{"formula": "ZnAg2Se4", "sg": "I41/a", "xc": "r2SCAN", "lowest optical-branch frequency at the BZ center (negative for an imaginary mode) [1/cm]": -33.36}
{"formula": "HgAg2Cl2Br2", "sg": "C2", "xc": "GFN1-xTB (tight binding)", "remark": "doubtful: it relaxed to a cell whose proportions differ from the given one's by over 8%", "lowest optical-branch frequency at the BZ center (negative for an imaginary mode) [1/cm]": 35.90}
{"formula": "Mn2C", "sg": "I4/mcm", "xc": "PBEsol", "lowest optical-branch frequency at the BZ center (negative for an imaginary mode) [1/cm]": 108.6}
{"formula": "Cr2Mn3Al", "sg": "P4/mmm", "case": "+3% biaxial strain in the (001) plane", "xc": "MACE-MPA-0 (machine-learned potential)", "lowest optical-branch frequency at the BZ center (negative for an imaginary mode) [1/cm]": 114.4}
{"formula": "AlNi2Mn", "sg": "Fm-3m", "xc": "HSE06", "lowest optical-branch frequency at the BZ center (negative for an imaginary mode) [1/cm]": 222.9}
{"formula": "germanium diselenide", "sg": "I-42d", "case": "-3% biaxial strain in the (110) plane", "xc": "PBEsol", "lowest optical-branch frequency at the BZ center (negative for an imaginary mode) [1/cm]": 45.89, "ε∞ (isotropic average)": 8.412, "isotropically averaged refractive index n(λ → ∞)": 2.900, "observed": "unstrained GeSe2 (phase not stated): refractive index = 3.32 (at 589 nm, greatest principal value)"}
{"formula": "Ga2GeS", "sg": "R-3m", "xc": "r2SCAN", "lowest optical-branch frequency at the BZ center (negative for an imaginary mode) [1/cm]": 57.59}
{"formula": "lithium triniobate", "sg": "C2/c", "xc": "PBEsol", "lowest optical-branch frequency at the BZ center (negative for an imaginary mode) [1/cm]": 69.22, "ε∞ (isotropic average)": 5.725, "isotropically averaged refractive index n(λ → ∞)": 2.393}
{"formula": "Lu2MgSiO6", "sg": "R-3", "xc": "r2SCAN", "lowest optical-branch frequency at the BZ center (negative for an imaginary mode) [1/cm]": 89.48, "ε∞ (isotropic average)": 3.873, "isotropically averaged refractive index n(λ → ∞)": 1.968}
{"formula": "In2AlP2As", "sg": "I-4m2", "xc": "PET-OMat-S (machine-learned potential)", "lowest optical-branch frequency at the BZ center (negative for an imaginary mode) [1/cm]": 56.34}
{"formula": "ordered In0.75Al0.25P0.75Sb0.25", "sg": "R3m", "xc": "PBEsol", "lowest optical-branch frequency at the BZ center (negative for an imaginary mode) [1/cm]": 31.61}
{"formula": "iron(II) oxide", "sg": "P42/mmc", "case": "on the lattice of CuO", "xc": "PBEsol", "lowest optical-branch frequency at the BZ center (negative for an imaginary mode) [1/cm]": 173.3}